First-principles data

- adsorbed CH3 on Al3Sc(111) (mixed Al/Sc termination, Al precoverage 13.8 nm⁻²), supercell area of 1.16 nm²: RPBE//rev-vdW-DF2 (remark: the same calculation in rev-vdW-DF2 missed its lab check on clean surfaces) surface binding energy of the adsorbate, Eb (negative if bound) -1.61 eV, change in adsorbate binding energy from the clean surface (positive = weakened, negative = strengthened) 0.04 eV
- SiH4 adsorbed on bare tetragonal SrTiO3(001), SrO-ended, coverage 0.83 per nm², intact: ωB97M-V//r2SCAN+rVV10 (remark: not checked against measurements; the real surface's reconstruction is left out) adsorption energy, negative when adsorption is favourable -1.30 eV
- atomic Br on the mixed N/Ti-terminated TiN(100) surface: RPBE//rev-vdW-DF2 (remark: the same calculation in rev-vdW-DF2 missed its lab check) surface binding energy of the adsorbate, Eb (negative if bound) -3.10 eV, ΔEf [HBr(g)/H2(g) reference] -1.51 eV
- Ta(NMe2)5 adsorbed on β-Si3N4(0001) with 6.0 OH and 6.0 NH per nm², associative (non-dissociative) adsorption at 0.67 nm⁻²: ωB97M-V//r2SCAN+rVV10 (remark: not checked against measurements; the surface is metastable, as it has a lower form; at best metastable, as a reacted form is lower in r2SCAN+rVV10) adsorption energy, negative when adsorption is favourable -0.92 eV
- HfCl4 precursor or reactant on a fluorinated monoclinic ZrO2(-111) surface with 18.0 fluorine atoms per nm², associative (non-dissociative) adsorption at 0.75 nm⁻²: HSE06-D3//r2SCAN+rVV10 (remark: not checked against measurements; the surface is metastable, as it has a lower form; a bond of the surface opens) adsorption energy, negative when adsorption is favourable -1.04 eV
- AlH(N(CH3)2)2 adsorbed on Al-terminated θ-CuAl2(001): optB88-vdW//rev-vdW-DF2 (remark: the same calculation in rev-vdW-DF2 missed its lab check) surface binding energy of the adsorbate, Eb (negative if bound) -2.74 eV, formation energy w.r.t. Al(s) + CH4(g) + NH3(g) + H2(g) 0.64 eV
- Mo((CH3)3CN)2(N(CH3)2)2 adsorbed on Mo(321): RPBE//rev-vdW-DF2 (remark: the same calculation in rev-vdW-DF2 missed its lab check; some starts fell apart, so it may be short-lived) surface binding energy of the adsorbate, Eb (negative if bound) -0.75 eV, formation energy w.r.t. Mo(s) + CH4(g) + NH3(g) + H2(g) 12.24 eV
- Al(CH3CH(CH2)CH3)Br2 on the Al-terminated Al3Ti(110) surface: optB88-vdW//rev-vdW-DF2 (remark: the same calculation in rev-vdW-DF2 missed its lab check) surface binding energy of the adsorbate, Eb (negative if bound) -2.03 eV, formation energy w.r.t. Al(s) + HBr(g) + CH4(g) + H2(g) -1.88 eV
- atomic O adsorbed on Ru(0001), with a quarter layer of O in hcp hollows (2×2), coverage 0.99 per nm²: rev-vdW-DF2 (remark: not checked against measurements; a bond of the surface opens) adsorption energy, negative when adsorption is favourable -5.61 eV, adsorption energy E_ads, with ½ E(O2) as the adsorbate reference -2.52 eV
- N2(ads) on freestanding ML-MoS2, associative (non-dissociative) adsorption at 0.72 nm⁻²: rev-vdW-DF2//r2SCAN+rVV10 (remark: not checked against measurements) adsorption energy, negative when adsorption is favourable -0.09 eV
- adsorbed O2 on a bare monoclinic HfO2 (001) surface, associative (non-dissociative) adsorption at 0.95 nm⁻²: RPBE-D3//r2SCAN+rVV10 (remark: not checked against measurements; the surface is metastable, as it has a lower form) adsorption energy, negative when adsorption is favourable 0.24 eV
- CpH adsorbed on Ni-terminated δ-Ni2Si(100) (axes b < a < c): optB88-vdW//rev-vdW-DF2 (remark: the same calculation in rev-vdW-DF2 missed its lab check) surface binding energy of the adsorbate, Eb (negative if bound) -2.06 eV, ΔEf [CH4(g)/H2(g) reference] 3.91 eV
- HF/Al(111), clean surface, associative (non-dissociative) adsorption at 0.91 nm⁻²: RPA@PBEsol//r2SCAN+rVV10 (remark: not checked against measurements) adsorption energy, negative when adsorption is favourable -0.04 eV
- Si2Cl6 adsorbed on Si-terminated tetragonal MoSi2(112): RPBE//rev-vdW-DF2 (remark: the same calculation in rev-vdW-DF2 missed its lab check) surface binding energy of the adsorbate, Eb (negative if bound) 0.38 eV, E_f [HCl(g)/SiH4(g)/H2(g) reference] -3.63 eV
- HfCp2Cl2 adsorbed on amorphous SiO2 with 4.1 F per nm², associative (non-dissociative) adsorption at 0.69 nm⁻²: r2SCAN+rVV10 (remark: not checked against measurements; one small patch, and a learned potential made the glass; the surface is metastable, as it has a lower form) adsorption energy, negative when adsorption is favourable -0.75 eV
- SnCl4/a-Al2O3 with 7.2 surface OH groups per nm², associative (non-dissociative) adsorption at 0.90 nm⁻²: RPBE-D3//r2SCAN+rVV10 (remark: not checked against measurements; one small patch, and a learned potential made the glass; the surface is metastable, as it has a lower form) adsorption energy, negative when adsorption is favourable -1.12 eV
- TaCp(CO)4 adsorbed on Al-terminated Al3Ta(110) precovered with 17.2 Al per nm², supercell area of 1.86 nm²: r2SCAN+rVV10//rev-vdW-DF2 (remark: the same calculation in rev-vdW-DF2 missed its lab check on clean surfaces) surface binding energy of the adsorbate, Eb (negative if bound) -0.64 eV, change in adsorbate binding energy from the clean surface (positive = weakened, negative = strengthened) 0.29 eV
- H2S on the Si(100)-(2×1):F surface, one F on every dimer atom, associative (non-dissociative) adsorption at 0.85 nm⁻²: HSE06-D3//r2SCAN+rVV10 (remark: not checked against measurements) adsorption energy, negative when adsorption is favourable -0.31 eV
- PH3 surface species on a CoSi2(111) slab with silicon termination: RPBE//rev-vdW-DF2 (remark: the same calculation in rev-vdW-DF2 missed its lab check) surface binding energy of the adsorbate, Eb (negative if bound) -0.74 eV
- AlMe3 adsorbed on fluorinated β-Ga2O3(010), with 2.9 terminal F and 8.7 bridging F per nm², associative (non-dissociative) adsorption at 0.73 nm⁻²: ωB97M-V//r2SCAN+rVV10 (remark: not checked against measurements; partly dissociated, with a bond stretched by over 18%; counts from the monomer, though the vapour can be largely dimers; the surface is metastable, as it has a lower form; at best metastable, as a reacted form is lower in r2SCAN+rVV10) adsorption energy, negative when adsorption is favourable -2.11 eV
- O2 adsorbed on chlorinated rutile TiO2(110), with 2.6 terminal Cl and 2.6 bridging Cl per nm², coverage 0.87 per nm², intact: HSE06-D3//r2SCAN+rVV10 (remark: not checked against measurements; depends on the slab's thickness) adsorption energy, negative when adsorption is favourable -0.17 eV
- BuSH adsorbed on bare NiSi(010), in the setting Pnma, whose b is the shortest axis, associative (non-dissociative) adsorption at 0.89 nm⁻²: rev-vdW-DF2 (remark: not checked against measurements; may include a relaxation of the slab itself; the thin slab distorts; the surface is metastable, as it has a lower form; at best metastable, as a reacted form is lower in r2SCAN+rVV10) adsorption energy, negative when adsorption is favourable -1.18 eV
- SiH4 adsorbed on fluorinated rutile GeO2(110), with 5.6 terminal F and 5.6 bridging F per nm², coverage 0.93 per nm², intact: rev-vdW-DF2//r2SCAN+rVV10 (remark: not checked against measurements; depends on the slab's thickness) adsorption energy, negative when adsorption is favourable -0.17 eV
- SiO(ads) on CoSi(100) with Co/Si termination: optB88-vdW//rev-vdW-DF2 (remark: the same calculation in rev-vdW-DF2 missed its lab check) surface binding energy of the adsorbate, Eb (negative if bound) -2.41 eV, E_f [H2O(g)/SiH4(g)/H2(g) reference] -1.18 eV
- SiHMe3 adsorbed on bare AlN(10-10), associative (non-dissociative) adsorption at 1.08 nm⁻²: rev-vdW-DF2//r2SCAN+rVV10 (remark: not checked against measurements; at best metastable, as a reacted form is lower in r2SCAN+rVV10) adsorption energy, negative when adsorption is favourable -0.93 eV
- SiO adsorbed on the Rh(211) surface: rev-vdW-DF2 (remark: this method missed its lab check) surface binding energy of the adsorbate, Eb (negative if bound) -3.93 eV, E_f [H2O(g)/SiH4(g)/H2(g) reference] -2.63 eV
- TMSCl on clean In0.5Ga0.5As(110), associative (non-dissociative) adsorption at 0.69 nm⁻²: RPBE-D3//r2SCAN+rVV10 (remark: the same calculation in r2SCAN+rVV10 missed its lab check; the alloy is an ordered stand-in) adsorption energy, negative when adsorption is favourable -0.51 eV
- AlMe3 adsorbed on amorphous InGaZnO4 with 6.9 OH per nm², coverage 0.86 per nm², intact: RPBE-D3//r2SCAN+rVV10 (remark: not checked against measurements; one small patch, and a learned potential made the glass; counts from the monomer, though the vapour can be largely dimers; the surface is metastable, as it has a lower form; at best metastable, as a reacted form is lower in r2SCAN+rVV10) adsorption energy, negative when adsorption is favourable -1.47 eV
- MoO2Cl2 on hydroxylated h-La2O3(0001) (10.0 OH/nm²), associative (non-dissociative) adsorption at 0.83 nm⁻²: ωB97M-V//r2SCAN+rVV10 (remark: not checked against measurements; partly dissociated, with a bond stretched by over 18%; one of several forms of this termination; the surface is metastable, as it has a lower form; a bond of the surface opens) adsorption energy, negative when adsorption is favourable -3.07 eV
- NbCl4 adsorbed on Si-terminated NbSi2(10-12): RPBE//rev-vdW-DF2 (remark: the same calculation in rev-vdW-DF2 missed its lab check) surface binding energy of the adsorbate, Eb (negative if bound) -1.24 eV, formation energy E_f with respect to solid niobium and gaseous HCl and H2 -3.79 eV
- SiCl3I on Si-precovered (8.8 nm⁻²), Si-terminated C54-TiSi2(111), supercell area of 1.36 nm²: r2SCAN+rVV10//rev-vdW-DF2 (remark: the same calculation in rev-vdW-DF2 missed its lab check on clean surfaces) surface binding energy of the adsorbate, Eb (negative if bound) -0.48 eV, change in adsorbate binding energy from the clean surface (positive = weakened, negative = strengthened) -0.01 eV
- CH3CH(CH3)NCHCHNC(CH2)CH3(ads) on NiAl(110) with Al/Ni termination: RPBE//rev-vdW-DF2 (remark: the same calculation in rev-vdW-DF2 missed its lab check) surface binding energy of the adsorbate, Eb (negative if bound) -0.03 eV, E_f [CH4(g)/NH3(g)/H2(g) reference] 10.81 eV